RbAs [P212121, orthorhombic] by an optimally tuned hybrid with spin-orbit coupling -> calculated E_g 1.60 eV
BaSnF4 [P4/nmm, tetragonal] by HSE -> calculated E_g 4.48 eV